adsorbate-free Co (0001) facet, C atom (in C3H7ClSi; bonded to 3 H and C) of reacted Si(nPr)Cl3 (split into C3H7ClSi (on Co) and 2 × Cl (on Co)), coverage 1.19 per nm²
functional: r2SCAN ΔSCF on r2SCAN+rVV10 geometries
remark: not checked against measurements; other products may be lower
initial-state part of the C 1s shift (relative to C bonded to 3 H and C in gaseous Si(nPr)Cl3, after adding the adsorbate-free surface's work function): 0.31 eV

non-crystalline Si3N4 with 4.3 surface NH2 and 4.3 surface NH per square nanometer, reaction N-H* + SiH3(NiPr2) → N-SiH2(NiPr2)* + H2 (SiH3(NiPr2) = (diisopropylamino)silane), 1.16 nm² cell, gas at 10 Pa
functional: transition-state theory on r2SCAN+rVV10
remark: this method missed its lab check on sticking probabilities; a lower path may exist; its edge-sharing tetrahedra may be unusually reactive; one patch of a glass that a learned potential made; the slab has a lower form; with estimated vibrations
log10 A (s⁻¹), reaction from the adsorbed state, 250 °C: 10.6
base-10 logarithm of the unimolecular rate constant from the adsorbed state in s⁻¹ at 250 °C: -1.0

CaSi (No. 63), 0.2 at.% excess Ca
functional: RPBE + transition-state theory with r2SCAN vibrations
remark: the same calculation in r2SCAN missed its lab check on diffusion in compounds; a lower path may exist
Ea(Df.u., ∥ c, 300 °C) for net transport of whole formula units, non-tracer: 1.29 eV
base-10 logarithm of the formula-unit diffusion coefficient for net, non-tracer transport parallel to c, in cm²/s, at 100 °C: -25.6
base-10 logarithm of the formula-unit diffusion coefficient for net, non-tracer transport parallel to c, in cm²/s, at 300 °C: -19.4
base-10 logarithm of the formula-unit diffusion coefficient for net, non-tracer transport parallel to c, in cm²/s, at 400 °C: -17.7

the gas-phase reaction CH3CH2OH → CH2OH + CH3
functional: a collision-limit estimate on PBE0-D3(BJ) with Lindemann falloff
remark: not checked against measurements
log10 of the upper limit to the rate constant in s⁻¹ at 300 °C in 100 Pa of N2: -13.9

reaction Ti(CH3)2Cp2(g) + 7/2 [AlI3]2(g) + 17/2 H2(g) → Al3Ti(s) + 2 AlCp(g) + 2 Al(CH3)I2(g) + 17 HI(g)
functional: RPBE//rev-vdW-DF2
remark: this method missed its lab check, putting depositions too far uphill
ΔE_rxn (electronic): 18.05 eV
Gibbs free energy change at 200 °C for gaseous reactants and products each at 1 bar: 11.16 eV
Gibbs free energy change at 300 °C for gaseous reactants and products each at 1 bar: 9.89 eV
Gibbs free energy change at 400 °C for gaseous reactants and products each at 1 bar: 8.64 eV

substrate-free (001) film of beta-Ga2O3 (C2/m) made up of 3 cationic layers, indexed on a 12.2 × 3.0 × 5.8 Å cell, bare
functional: r2SCAN+rVV10
remark: not checked against measurements; it may have no barrier to the lower form; only metastable
layer-resolved ECoN, cation layer 1 from the higher-E_vac surface: 3.9
layer-resolved ECoN, cation layer 2 from the higher-E_vac surface: 4.9
layer-resolved ECoN, cation layer 3 from the higher-E_vac surface: 3.6

gas-phase dissociative ionization e⁻ + Si(OMe)3(OiPr) → Si(OMe)2(OiPr) + OCH3⁺ (rearranged) + 2 e⁻
functional: r2SCAN-D4//ωB97X-D3(BJ)
remark: not checked against measurements
thermochemical reaction threshold ΔE(0 K): 12.40 eV

NH2(ads) on C6H6-precovered Mo(110) with a C6H6 areal density of 1.1 × 10^14 cm⁻², 1.75 nm² cell
functional: rev-vdW-DF2
d(N_ads–Mo_surf), shortest: 2.18 Å
r(N–H) within the adsorbate: 1.02 Å

Kr–Lu pair (neutral atoms, isolated), lowest electronic state found, spin-unrestricted
functional: scalar-relativistic r2SCAN
twice the total spin projection (2S_z) at 1.4 Å: 1
twice the total spin projection (2S_z) at 1.5 Å: 1
twice the total spin projection (2S_z) at 1.6 Å: 1
twice the total spin projection (2S_z) at 1.8 Å: 1
twice the total spin projection (2S_z) at 2 Å: 1
twice the total spin projection (2S_z) at 2.2 Å: 1

Ru (No. 194), complex formed by two interstitial carbon atoms, 96-site supercell
functional: DFT-r2SCAN
C–C distance in the lowest-energy configuration found: 4.28 Å

Si DB with three O nearest neighbours near the Si(001)/SiO2 interface (model #3), 3.6 Å into the amorphous SiO2 from interface 2, total charge 0, reaction: Si• + H2 → Si-H + H
functional: HISS + transition-state theory with a kT/h prefactor
remark: one path at one site in one model; the same calculation in HSE06 missed its lab check
log₁₀ of the forward reaction rate (s⁻¹) including zero-point energy at 125 °C: 8.5
log₁₀ of the forward reaction rate (s⁻¹) including zero-point energy at 400 °C: 10.5
log10(k_rev/s⁻¹) with zero-point energy correction at 125 °C: 10.5
log10(k_rev/s⁻¹) with zero-point energy correction at 400 °C: 11.7

MoP (P-6m2), free-standing 1.43 nm thick (0001) film, 9 atomic layers, both faces Mo-terminated
functional: DFT-r2SCAN
remark: this method missed its lab check on elements' work functions
work function: 4.13 eV

SF6 adsorbed at the fluorinated (0001) face of α-Al2O3, 15.3 bridging F per square nanometre, coverage 0.73 per nm², intact
functional: r2SCAN+rVV10
net atoms-in-molecules (Bader) charge on the adsorbate: 0.00 e
VL shift upon adsorption: -0.01 eV

single oxygen vacancy near the interface between (100)-oriented orthorhombic Hf0.5Zr0.5O2 and the amorphous SiO2 beneath it, 4.4 Å into the amorphous SiO2 from interface 1, at a site bonded to 2 Si
functional: DFT-HSE06
remark: one site in one model; a metastable level; not converged with the cell's size; this method missed its lab check; includes rebonding
vertical level above valence band of orthorhombic Hf0.5Zr0.5O2 (charge +1 to +2): 1.70 eV
lattice relaxation energy following the vertical +1 → +2 transition: 2.50 eV
total mass-weighted displacement, +2/+1: 10.1 amu^½ Å

solid Co(tmeda)(hfac)2, molecular crystal, space group P21/c, 4 formula units per primitive cell
functional: r2SCAN+rVV10//rev-vdW-DF2
remark: the same calculation in rev-vdW-DF2 missed its lab check on differences between like compounds
energy of sublimation in the static-lattice approximation: 152.4 kJ/mol
enthalpy of sublimation at 298 K, estimated as the static sublimation energy minus 2RT: 147.4 kJ/mol

the gas-phase ion-pair formation e⁻ + BMe2(OAc) → BMe2⁺ + OAc⁻ + e⁻
functional: ωB97M-V//ωB97X-D3(BJ)
remark: not checked against measurements
thermochemical reaction threshold ΔE(0 K): 8.47 eV

amorphous mixed oxide of indium, gallium and zinc in the atomic proportions 1:1:2, Zn atom (bonded to 4 O; 2.94 Å from the defect) at interstitial H (charge +1; as a hydroxyl; nearest metals Zn at 2.5 Å, Zn at 2.6 Å, In at 2.8 Å, Zn at 2.8 Å and Zn at 2.9 Å)
functional: DFT-r2SCAN
remark: such values missed their lab check; a learned potential made the glass
C_Q(⁶⁷Zn): -17.4 MHz
asymmetry parameter η of the electric field gradient tensor: 0.48

monoclinic HfO2 (No. 14), La dopant on a Hf site, charge +2, spin 3/2, about C1 symmetry, nucleus: Hf with 7 O at 2.00 to 2.31 Å, 6.61 Å from the atom with the most spin
functional: PBEsol on HSE06 geometries
remark: a lower, rearranged state exists
integrated spin magnetization in the atom's Voronoi volume: -0.009 electrons

CH2CCHCCH(ads) on CoAl(110) with Al/Co termination
functional: detailed balance with unit sticking on r2SCAN+rVV10//rev-vdW-DF2
remark: the same calculation in rev-vdW-DF2 missed its lab check on binding energies; the slab's lower magnetic state isn't used
log10 of the rate constant for desorption in s⁻¹ at 200 °C: -33.5
log10 of the rate constant for desorption in s⁻¹ at 300 °C: -24.2
log10 of the rate constant for desorption in s⁻¹ at 400 °C: -17.7

alpha-quartz SiO2 (P3221), As on Si's site next to N on O's site, charge +1, spin 1/2, about C1 symmetry, nucleus: Si with 3 O at 1.59 to 1.60 Å and 1 N at 1.76 Å, 1.76 Å from the atom with the most spin
functional: r2SCAN on HSE06 geometries
remark: the isotropic part lacks core polarization
isotropic part of the ²⁹Si hyperfine tensor: 33.0 MHz
²⁹Si anisotropic hyperfine parameter b (with A∥ = a + 2b): -0.17 MHz

InGaZnO4 in the amorphous state, O atom (bonded to 1 In and 3 Zn; 3.32 Å from the defect) at interstitial H (charge -1; as a hydroxyl; nearest metals Zn at 2.3 Å, Zn at 2.5 Å, Ga at 2.6 Å, Zn at 2.6 Å and Ga at 2.7 Å)
functional: DFT-r2SCAN
remark: such values missed their lab check; a learned potential made the glass; metals trap two of the electrons, and in HSE06 such forms are almost never as stable as charge +1; the sign means little, as η is near 1
¹⁷O C_Q: -2.28 MHz
asymmetry parameter η of the electric field gradient tensor: 0.96

free-standing (101) slab of polar orthorhombic (Pca21) Hf0.5Zr0.5O2 with 8 cation layers, polar axis c, Hf and Zr in alternate planes, with 4 H2O taken up on each face per 37 Å² cell
functional: r2SCAN+rVV10
remark: not checked against measurements; it may have no barrier to the lower form; only metastable
effective coordination number in cation layer 1, counted from the positively polarized surface: 6.4
effective coordination number in cation layer 2, counted from the positively polarized surface: 6.6
effective coordination number in cation layer 3, counted from the positively polarized surface: 6.6
effective coordination number in cation layer 4, counted from the positively polarized surface: 6.4
effective coordination number in cation layer 5, counted from the positively polarized surface: 6.5
effective coordination number in cation layer 6, counted from the positively polarized surface: 6.4

diamond cubic Si (Fd-3m), vacancy of Si next to interstitial Cl, net spin 1 μB at charge +2 and 0 μB at charge +1
functional: DFT-HSE06
remark: may be a broken-symmetry spin state; such energies were too low in their lab check
Eem^vert (e⁻ capture, initial q = +2): 0.90 eV
optical ionization energy (vertical) for electron detrapping from charge +1: 1.06 eV
vertical PL energy, valence band hole captured by the defect at q = +1: 0.08 eV
vertical absorption energy for exciting a valence band electron to the defect at charge +2: 0.24 eV

(2,4-dimethylpentadienyl)(ethylcyclopentadienyl)ruthenium adsorbed on TiN(111), with a full layer of O in the places of the next N, and H on one O in three, coverage 1.08 per nm², intact
functional: r2SCAN+rVV10
remark: an idealized termination
minimum non-bonding separation of adsorbate Ru from surface H: 2.65 Å
largest change in Ru-C bond length on adsorption: -0.039 Å